Relaxed structures from a DFT study of randomly placed In atoms on Si sites in TiSi2 (Fddd); 11.9 per 100 lattice sites, or 18% of the Si sites

They can include metastable forms, forms that only their symmetry keeps from distorting, and reference structures, such as a clean host or a free molecule. Many lattices were held, and may come from another functional. Learned potentials proposed many of the starting structures, and made any amorphous part.

A periodic cell (25 In, 115 Si and 70 Ti atoms), relaxed in PBEsol with the lattice free:
210
Lattice="-4.9147 -12.6116 4.3655 4.9381 4.205 13.1263 -12.3326 8.4255 4.3656" pbc="T T T"
Si -3.712 0.692 2.148
Si -1.24 -3.446 2.202
Ti -3.716 -2.011 2.19
Si -1.379 -0.661 2.226
Ti 0.001 0.036 4.143
Si -2.594 -6.924 4.242
Si -2.55 1.457 4.226
Ti -4.866 0.027 4.329
Si -9.838 2.746 4.316
Ti -7.355 4.261 4.268
Si -4.888 -11.137 4.382
Ti -4.927 -8.393 4.387
Ti -7.422 -4.299 4.36
Si -4.912 -2.845 4.378
In -7.382 -1.346 4.371
Si -2.495 -1.344 4.372
Si -4.87 2.771 4.351
In -9.811 5.663 4.411
Si -5.077 -5.663 4.477
Ti -2.421 -4.148 4.494
Si -7.22 1.574 4.46
Ti -6.266 6.368 6.422
Ti -6.077 -10.526 6.537
In -8.561 -9.045 6.509
Si -11.076 -7.623 6.496
Ti -8.632 -6.192 6.508
Si -11.052 -4.912 6.498
Si -6.179 -4.882 6.549
Si -8.587 -3.465 6.529
Ti -1.379 -2.196 6.528
In -13.564 -0.684 6.546
Si -3.737 -0.747 6.525
Si -6.176 0.576 6.508
In -1.224 0.728 6.475
Ti -8.719 2.041 6.453
Ti -3.669 2.093 6.531
In -6.102 3.526 6.546
Si -3.744 -9.124 6.605
Si -6.121 -7.668 6.582
Ti -3.759 -6.268 6.555
Si -1.313 -4.898 6.632
Si -3.76 -3.517 6.558
Ti -11.027 -2.112 6.564
Ti -6.126 -2.143 6.638
Si -8.731 -0.675 6.644
Si -11.111 0.756 6.553
Ti 1.313 2.133 6.57
Ti -13.429 2.209 6.636
Si -11.063 3.526 6.583
Si -8.543 4.874 6.614
Si -3.636 4.861 6.645
Si -1.255 3.548 6.655
Ti -11.1 6.31 6.714
Si -7.296 -5.649 8.613
Si -12.281 -5.511 8.628
Ti -9.907 -4.156 8.601
Si -2.581 -2.865 8.64
Ti -7.309 -0.181 8.645
Si -4.995 1.347 8.613
Si -9.988 1.443 8.626
Si -9.71 6.996 8.641
Si -9.807 -6.999 8.714
Si -4.965 -7.017 8.682
Ti -4.941 -4.227 8.727
Ti -14.72 -4.033 8.707
Si -7.413 -2.881 8.735
Si -12.316 -2.752 8.71
Si -4.918 -1.376 8.721
Ti -2.477 -0.117 8.685
Ti -12.196 0.024 8.736
Ti -9.858 4.253 8.674
Si -7.398 5.633 8.697
Si -12.442 5.699 8.689
Si -4.932 -9.78 8.794
Ti -2.462 -8.511 8.79
Si -2.503 -5.668 8.801
Ti -0.048 -4.307 8.773
Si -0.113 -1.485 8.758
Si -9.835 -1.374 8.761
Si 0.051 1.407 8.822
In -7.469 2.715 8.816
Si -2.449 2.73 8.766
Si -12.341 2.86 8.825
Si 2.418 2.909 8.765
Si -2.425 5.578 8.794
In -4.975 6.96 8.809
Ti -7.32 -8.381 8.853
Si -14.867 -1.333 8.854
Ti -4.794 4.101 8.875
Ti -0.059 4.158 8.88
Si -13.531 -4.91 10.845
In -8.61 -4.916 10.835
Si -15.998 -3.496 10.843
Si -6.187 -3.473 10.84
Ti -3.721 -2.104 10.799
Ti 1.183 -2.117 10.841
In -11.121 7.693 10.814
Si -8.677 9.14 10.812
Ti -6.162 -6.303 10.912
Si -11.092 -3.46 10.867
Ti -13.539 -2.185 10.908
Ti -8.598 -2.082 10.908
Si -11.087 -0.761 10.928
Si -6.121 -0.782 10.938
Si -1.189 -0.625 10.861
In -13.626 0.7 10.874
In -8.578 0.743 10.867
Si 1.224 0.732 10.933
In -3.649 0.768 10.89
Ti -11.114 2.065 10.939
In -11.124 4.892 10.947
Si -6.139 4.929 10.917
Ti -8.528 6.321 10.897
In -3.688 -7.656 11.008
Ti -1.221 -6.327 10.977
Si -3.779 -4.834 10.996
In -1.291 -3.481 10.972
Ti -1.147 2.191 10.966
Si 1.235 3.548 10.975
Si -3.632 3.589 10.998
Si -1.191 4.966 10.968
Ti -3.605 6.292 11.028
Si -6.266 7.808 11.007
Ti -6.061 2.199 11.053
Si -8.679 3.613 11.05
Si -9.817 -2.785 13.04
Si -2.432 -1.335 13.044
Ti -0.101 0.094 13.042
Si -7.252 6.877 13.02
Si -4.917 -5.706 13.141
Si 0.022 -5.587 13.119
Ti -12.345 -4.142 13.055
Si -14.801 -2.838 13.065
In -4.88 -2.802 13.132
Si -12.334 -1.345 13.08
Si -7.378 -1.316 13.126
Ti -9.851 -0.064 13.103
Ti -4.902 0.086 13.118
Si -12.354 1.391 13.131
Si -7.39 1.501 13.136
Si 2.424 1.458 13.136
Si -9.884 2.748 13.111
Si 0.041 2.865 13.118
Ti -7.359 4.215 13.139
Ti -2.368 4.225 13.052
Ti 2.423 4.246 13.135
Si -4.947 5.627 13.053
Si 0.031 5.649 13.139
Ti -4.862 8.383 13.121
Ti -9.97 8.501 13.068
In -7.405 9.824 13.111
Ti -7.336 -4.193 13.184
Si 0.013 -2.774 13.221
Si -2.374 1.451 13.191
Si -4.873 2.842 13.179
Si -9.725 5.741 13.177
Si -2.453 7.022 13.165
Si -2.357 -6.982 13.286
Ti -2.454 -4.274 13.258
Ti -11.033 -2.159 15.158
Si -1.114 3.532 15.197
Si -11.077 3.581 15.241
In -8.551 7.794 15.214
Ti -3.678 -6.281 15.335
Si -6.134 -4.932 15.299
Si -1.176 -4.894 15.333
Si 1.2 -3.568 15.273
Si -8.632 -3.52 15.284
Ti -1.31 -2.123 15.344
Si -13.521 -0.761 15.343
Si -8.625 -0.783 15.297
Si -3.686 -0.779 15.26
Si -1.281 0.774 15.33
Ti -3.693 2.007 15.251
Ti -8.635 2.2 15.311
Si -6.153 3.56 15.323
Si -8.62 4.875 15.297
Ti -6.138 6.292 15.29
Ti -1.192 6.355 15.314
Si -3.671 7.793 15.306
Si -6.07 9.066 15.329
Ti -8.777 10.673 15.305
Si -1.193 -7.667 15.404
Si -3.604 -3.541 15.421
Ti -6.211 -2.199 15.38
In 1.157 -0.651 15.403
In -11.059 0.716 15.375
In -6.192 0.683 15.361
In -3.636 4.901 15.356
Si -2.323 -5.635 17.402
Ti -4.987 -4.173 17.416
Si -9.851 -1.372 17.417
Si -4.937 -1.385 17.449
Si -7.28 2.719 17.408
Ti -9.907 4.127 17.375
Si -7.401 -2.868 17.471
Si -2.478 -2.853 17.541
Si -7.392 5.56 17.492
In -9.873 6.987 17.488
In -7.38 11.266 17.522
Ti -7.455 -0.088 17.581
Ti -12.388 0.093 17.627
Si -9.728 1.431 17.626
Si -4.849 1.375 17.578
Ti -5.027 4.209 17.603
Ti -7.336 8.34 17.608
Ti -8.554 -2.053 19.552
Si -10.966 -0.678 19.591
Si -8.563 0.659 19.695
Ti -11.13 2.095 19.702

A periodic cell (25 In, 115 Si and 70 Ti atoms), relaxed in PBEsol with the lattice free:
210
Lattice="-12.3179 -4.2164 -0.0109 2.4532 -12.5969 8.7199 -2.4544 8.4398 13.141" pbc="T T T"
In -6.203 -3.589 2.053
Ti -3.596 -2.033 2.062
Ti -10.972 -6.41 2.193
Si -8.592 -5.134 2.179
In -10.92 -3.545 2.211
In -1.163 -3.461 2.153
Si -1.129 -0.598 2.154
Ti -8.509 -2.021 2.273
Si -6.208 -0.59 2.336
Si 0.12 -5.59 4.274
Ti -2.485 -4.403 4.26
In -4.969 -2.752 4.333
Ti -9.848 -8.43 4.381
Si -7.453 -7.065 4.415
Si -4.977 -5.658 4.351
Si -9.865 -5.571 4.392
Ti -7.483 -4.277 4.44
Si -12.304 -1.514 4.399
In -2.406 -1.447 4.438
Ti -5.098 -8.349 4.534
Si -2.332 -6.958 4.528
Ti -12.279 -4.211 4.475
Si 0.137 -2.831 4.529
Si -9.75 -2.71 4.477
Si -7.405 -1.325 4.457
Ti -4.985 0.163 4.452
Si -2.479 1.394 4.459
In -8.57 -11.984 6.41
Ti -11.048 -10.54 6.509
Si 1.189 -9.195 6.457
Si -1.245 -7.834 6.531
Si -8.676 -3.5 6.529
Ti -1.215 -10.473 6.632
Ti -6.105 -10.365 6.572
Si -3.768 -9.109 6.641
Si -8.614 -9.035 6.596
Si -10.999 -7.651 6.627
Si -6.247 -7.612 6.622
Ti -3.803 -6.394 6.557
Ti -8.632 -6.252 6.583
Si -11.042 -4.919 6.598
Si -6.198 -4.858 6.609
In -1.187 -4.931 6.588
Ti -11.014 -2.101 6.603
Ti -6.207 -1.955 6.608
Si -1.21 0.656 6.57
Si -6.238 0.763 6.582
Ti -3.782 2.05 6.557
In -1.22 3.554 6.646
In -3.644 -3.463 6.659
Si -8.607 -0.707 6.661
Si -3.853 -0.574 6.684
Si -11.016 0.769 6.67
Ti -1.067 -2.022 6.753
In -7.371 -14.073 8.53
In -9.912 -15.345 8.637
Ti -10.126 -12.429 8.561
Si -0.169 -6.899 8.597
Si -5.114 1.472 8.646
In -2.653 -14.079 8.703
Si -9.9 -9.705 8.74
Ti -2.523 -8.355 8.732
Si -12.3 -2.774 8.712
Ti -2.356 -0.049 8.665
Ti 0.002 -12.576 8.813
Ti -4.94 -12.513 8.779
In -7.439 -11.13 8.831
Si -2.468 -11.125 8.789
Si -4.932 -9.713 8.784
Si -0.072 -9.669 8.773
Ti -7.42 -8.297 8.783
Si -9.82 -6.962 8.781
Si -5.005 -7.017 8.758
Si -7.412 -5.615 8.754
Si -2.708 -5.611 8.781
Si -12.236 -5.519 8.816
Ti -9.892 -4.18 8.757
Ti 0.072 -4.071 8.844
In -7.415 -2.791 8.806
Si -4.906 -1.387 8.793
Si -9.844 -1.312 8.81
Ti -7.402 0.093 8.782
Si -9.809 1.406 8.799
Si -7.433 2.869 8.761
Ti -5.026 4.148 8.817
Ti -4.983 -4.236 8.883
Si -2.315 -2.753 8.901
Ti -12.136 0.024 8.893
Si -2.656 2.632 8.852
Ti -1.422 -6.29 10.799
In -3.762 0.679 10.832
In -8.681 -13.156 10.917
Si -6.193 -9.088 10.943
Si -1.363 -9.121 10.882
Si -10.937 -8.863 10.859
Si -3.797 -7.689 10.887
Si -8.595 -7.542 10.946
In 1.154 -7.485 10.933
Ti -6.186 -6.262 10.919
Ti -11.062 -6.223 10.941
Si -8.613 -4.852 10.911
Si -11.068 -3.434 10.918
Ti -3.693 -2.192 10.945
Si -6.246 -0.75 10.933
Si -1.183 -0.661 10.924
Ti -6.232 2.154 10.927
Ti -1.091 2.204 10.863
Si -8.652 3.465 10.89
Si -6.19 4.863 10.903
Si -1.271 -11.905 10.963
Ti -3.742 -10.474 10.954
Ti 1.038 -10.471 11.031
Si -3.739 -4.913 10.967
Si -6.117 -3.51 11.046
Si -1.2 -3.536 10.993
Ti -8.675 -2.051 11.046
Si -11.007 -0.723 10.998
Si -13.372 0.696 11.042
Si -8.631 0.738 10.962
Ti -11.054 2.123 10.959
Si -3.678 3.613 10.958
Ti -3.647 6.312 11.018
Si -6.098 -11.857 11.082
Ti -8.635 -10.249 11.083
Si -9.938 5.5 12.929
Ti -0.111 -8.592 12.989
Si -2.644 -6.977 12.951
Si -2.424 -1.452 13.043
Ti -12.186 4.006 12.983
Ti -7.326 4.047 12.977
Ti -2.358 4.259 13.04
Si -4.995 5.617 13.002
Si -2.554 -9.7 13.129
Ti -9.766 -8.357 13.106
Ti -4.958 -8.369 13.103
Si -7.358 -6.997 13.096
Si -9.832 -5.555 13.067
Si -4.978 -5.573 13.084
In -0.003 -5.644 13.075
Ti -12.243 -4.227 13.071
Ti -7.409 -4.185 13.092
Ti -2.523 -4.173 13.104
Si -9.89 -2.828 13.096
Si -4.899 -2.844 13.072
Si 0.024 -2.722 13.088
Si -12.238 -1.367 13.107
Si -7.425 -1.361 13.132
Ti -5 -0.127 13.097
Si -7.436 1.341 13.053
In -2.404 1.418 13.137
Si -9.791 2.807 13.12
Si -4.923 2.756 13.148
Si -4.955 -11.13 13.154
Si -7.332 -9.718 13.173
Ti -9.819 -0.03 13.159
Si -12.233 1.324 13.15
Si -2.392 6.965 13.17
Ti -7.327 -12.547 13.254
Si -9.686 -11.169 13.259
Si -8.716 -3.513 15.137
Ti -6.163 -2.224 15.089
Si -11.087 -7.653 15.215
In -1.317 -7.638 15.199
Ti -8.627 -6.287 15.208
Ti -3.785 -6.232 15.241
Si -11.092 -4.957 15.205
Si -6.197 -4.924 15.209
Ti -1.226 -2.085 15.242
Si -3.539 -0.666 15.154
Si -6.156 3.552 15.245
Ti -6.166 -10.47 15.33
Ti -10.881 -10.319 15.332
Si -8.555 -9.089 15.296
Si -3.787 -9.1 15.301
Si -6.159 -7.654 15.276
Si -3.707 -3.446 15.256
Ti -11.059 -2.109 15.28
Si -13.473 -0.758 15.254
Si -11.06 0.675 15.344
Si -1.098 0.67 15.343
Ti -8.689 1.983 15.321
Si -1.286 -4.763 15.353
Si -8.646 -0.789 15.377
In -6.154 0.681 15.402
Ti -3.667 2.089 15.434
Si -9.82 -7.012 17.328
Si -7.39 -5.676 17.329
Ti -9.857 -4.285 17.269
Ti -4.935 -4.298 17.299
Ti -7.359 -8.37 17.448
Si -4.904 -7.022 17.415
Si -2.403 -5.653 17.357
Si -12.337 -5.531 17.367
Ti 0.042 -4.083 17.439
Si -12.357 -2.767 17.373
In -7.425 -2.813 17.417
In -4.936 -1.355 17.431
Ti -2.416 0.047 17.446
Si -9.756 -9.728 17.512
In 0.109 -7.029 17.53
Si -2.48 -2.816 17.452
Si -9.916 -1.373 17.521
Ti -11.126 -6.443 19.357
Si -8.425 -4.76 19.448
Si -8.678 -7.688 19.541
Ti -6.267 -6.371 19.458
Si -1.28 -3.458 19.547
Si -11.107 -9.151 19.616
In -3.666 -4.888 19.584
Si -6.075 -3.413 19.752

A periodic cell (25 In, 115 Si and 70 Ti atoms), relaxed in PBEsol with the lattice free:
210
Lattice="-12.3048 0.0081 -4.3679 -2.4646 -12.6393 8.77 -2.4713 8.4017 13.1174" pbc="T T T"
Ti -11.039 -2.087 -2.116
Si -11.115 0.751 -2.085
Si -8.711 -0.696 -2.024
Ti -2.508 -0.004 -0.1
Ti -9.774 -4.162 0.044
Si -12.344 -2.761 0.036
Ti -7.347 -0.018 0.011
Si -9.804 1.329 0.019
Si -7.403 -2.81 0.051
Si -9.853 -1.416 0.084
Si -4.929 -1.386 0.063
Ti -12.242 -0.08 0.146
Ti -6.14 1.983 1.965
Si -13.533 -7.806 2.13
Si -8.688 0.529 2.099
Si -3.761 0.631 2.14
Si -13.633 0.716 2.12
Si -8.595 -4.972 2.217
In -13.573 -4.918 2.202
Si -11.068 -3.538 2.211
Si -6.195 -3.468 2.176
Ti -8.628 -2.167 2.212
Ti -3.771 -2.168 2.219
Si -6.182 -0.753 2.205
In -1.277 -0.742 2.236
Ti -11.015 1.91 2.225
Si -13.559 3.5 2.248
Ti -10.962 -6.393 2.253
Ti -13.491 -2.019 2.252
Si -11.085 -0.783 2.278
Ti -9.971 -8.388 4.174
Ti -2.545 -4.186 4.198
Si -12.295 -9.87 4.283
Si -12.329 -7.037 4.27
Si -5.037 -2.847 4.274
Si -7.434 -1.458 4.338
Si -2.474 1.33 4.297
In -7.367 -7.065 4.369
Si -9.842 -5.564 4.379
Si -4.906 -5.542 4.363
Ti -7.398 -4.16 4.354
Si -9.87 -2.851 4.372
Si -12.296 -1.528 4.441
Ti -9.855 -0.11 4.417
Ti -4.903 -0.123 4.396
In -7.434 1.425 4.36
In -4.946 2.834 4.401
Ti -12.257 -4.223 4.461
Si -2.583 -1.493 4.509
In -12.358 1.27 4.463
Si -9.929 2.679 4.534
Ti -12.282 4.147 4.542
Si -13.469 -9.14 6.361
In -8.616 -9.096 6.45
Si -11.083 -7.632 6.411
Ti -13.499 -6.392 6.381
Ti -6.182 -2.055 6.434
Ti -6.095 -10.609 6.513
Si -3.664 -9.213 6.54
Ti -3.761 -6.485 6.535
Si -10.997 -4.905 6.487
Si -8.683 -3.482 6.456
Si -8.615 -12.046 6.565
Ti -11.16 -10.579 6.553
Ti -8.663 -6.211 6.646
Si -6.227 -4.964 6.557
Si -13.46 -3.517 6.642
In -3.739 -3.528 6.561
Ti -11.066 -2.119 6.591
Si -13.529 -0.741 6.588
Si -8.601 -0.723 6.599
Si -3.722 -0.703 6.582
Ti -3.696 1.909 6.584
Si -10.981 3.432 6.585
Si -6.046 -7.799 6.687
Si -10.992 0.658 6.745
Si -6.098 0.697 6.653
Ti -13.628 2.016 6.717
Ti -11.176 6.079 6.705
Ti -8.648 2.079 6.755
Si -6.281 3.434 6.756
Si -13.487 4.737 6.756
Si -8.558 4.906 6.765
Ti -12.177 -8.555 8.469
Si -14.889 -6.802 8.525
Si -7.361 -11.199 8.644
Si -4.843 -9.889 8.606
Si -2.48 -11.328 8.719
Si -9.844 -9.91 8.687
In -14.728 -9.815 8.737
Ti -2.456 -8.475 8.669
Ti -7.428 -8.375 8.735
Si -9.839 -7.123 8.743
In -12.322 -5.675 8.718
Si -2.558 -5.738 8.701
Ti -9.837 -4.229 8.706
In -7.396 -2.793 8.741
Si -4.908 -1.441 8.712
Si -14.745 6.931 8.743
Si -4.928 -7.051 8.795
Si -7.393 -5.661 8.755
Ti -5.012 -4.304 8.781
Si -12.28 -2.761 8.772
Si -9.863 -1.358 8.77
Si -14.781 -1.345 8.761
Ti -2.545 -0.156 8.77
Ti -12.337 -0.088 8.793
Ti -7.413 0.088 8.776
Si -4.988 1.334 8.793
Si -14.837 1.359 8.794
In -12.3 2.76 8.84
Ti -14.855 4.191 8.826
Ti -9.799 4.154 8.826
In -2.421 5.706 8.845
In -9.844 7.074 8.794
Ti -14.756 -4.089 8.886
Si -2.39 -2.889 8.884
Si -9.831 1.344 8.876
Si -7.428 2.821 8.87
In -2.567 2.785 8.852
Si -12.37 5.647 8.85
Si -7.369 5.577 8.857
Ti -5.106 4.174 8.955
Ti -3.681 -10.533 10.805
In -13.574 -7.743 10.791
In -6.097 -9.117 10.87
Si -3.595 -7.825 10.868
Ti -6.191 -6.209 10.912
Si -8.548 -4.815 10.919
Si -13.429 -4.692 10.945
Si -10.989 -3.401 10.876
Ti -13.533 -2.033 10.91
Si -11.079 -0.71 10.926
Si -6.143 -0.708 10.888
Si -3.714 0.731 10.939
Si -13.558 0.754 10.939
Si -6.212 7.658 10.925
In -11.04 -9.106 11.006
Si -8.592 -7.621 10.952
Ti -10.862 -6.12 10.957
In -3.642 -4.885 10.982
Si -6.09 -3.436 11.032
Ti -8.645 -2.02 11.016
Ti -3.692 -2.004 10.952
Si -8.579 0.742 10.958
Ti -6.177 2.098 10.966
Si -8.636 3.474 11.014
Si -13.499 3.655 10.972
Si -11.063 4.941 10.965
Ti -11.007 2.077 11.073
Si -3.83 3.542 11.104
Si -6.209 4.946 11.066
Ti -8.6 6.266 11.079
Ti -3.828 6.328 11.075
Si -7.435 -6.863 13.034
Ti -12.138 -4.048 13.024
Si -14.848 -2.7 13.016
Si -7.239 -1.395 13.032
Ti -9.89 0.052 12.996
Ti -4.797 -8.289 13.111
In -14.707 -5.546 13.137
Si -9.749 -5.454 13.129
Ti -7.364 -4.128 13.148
Si -4.878 -2.797 13.132
Si -12.318 -1.361 13.102
Ti -14.787 -0.081 13.073
Ti -4.935 0.012 13.111
Si -12.3 1.355 13.114
Si -7.39 1.361 13.123
In -14.719 2.756 13.077
Si -4.991 2.798 13.136
In -12.218 -6.989 13.203
Si -5.098 -5.588 13.194
Si -9.779 -2.726 13.154
Si -9.853 2.84 13.151
Ti -7.435 4.204 13.164
Si -4.963 5.583 13.212
Ti -9.746 -8.202 13.335
Ti -3.696 -6.226 15.115
Si -10.975 -4.882 15.213
Si -13.586 -0.704 15.21
Si -11.146 0.659 15.16
Ti -3.789 2.063 15.229
Ti -8.565 2.222 15.22
In -6.282 -7.825 15.329
In -13.577 -3.61 15.338
Si -8.598 -3.536 15.313
Si -3.715 -3.492 15.337
Ti -16.083 -2.145 15.258
Ti -11.091 -2.122 15.298
Ti -6.099 -2.131 15.298
In -8.589 -0.65 15.263
Si -3.723 -0.717 15.28
Si -6.139 0.755 15.319
Si -6.193 3.456 15.263
Si -3.7 4.801 15.321
Ti -8.675 -6.277 15.355
Si -16.166 -4.935 15.438
Si -6.179 -4.864 15.351
Si -7.379 -2.826 17.447
Si -9.762 -1.604 17.445
Ti -9.783 -4.243 17.483
Ti -4.985 -4.075 17.498
Si -4.931 -1.355 17.46
Si -4.938 1.366 17.471
Si -7.425 -5.607 17.56
Si -12.201 -2.687 17.597
Ti -7.274 -0.011 17.589
Ti -14.906 -4.243 17.667
Si -6.192 -3.526 19.674
